1. CsKH6SnO6 [No. 146], (0001) plane strained biaxially by +1%: r²SCAN conduction-band effective mass 0.43 m₀
2. cristobalite-type boron phosphate: PBE+D3(BJ) conduction-band effective mass 1.41 m₀
3. barium strontium hafnium oxide BaSrHf2O6 [No. 123]: MS2 conduction-band effective mass 0.47 m₀
4. indium gallium sulfide InGaS2 [No. 187]: LDA conduction-band effective mass 0.13 m₀
5. InGa2AlO6 [R3]: r²SCAN conduction-band effective mass 0.27 m₀
6. zirconium titanate [No. 13], (010) plane strained biaxially by -1%: PBE conduction-band effective mass 0.72 m₀
7. CdZnGa4O8 [F-43m], -3.6% biaxial strain in the (110) plane: LDA conduction-band effective mass 0.23 m₀
8. InGa2PAs2 [No. 44], (001) plane strained biaxially by -1%: PBEsol conduction-band effective mass 0.03 m₀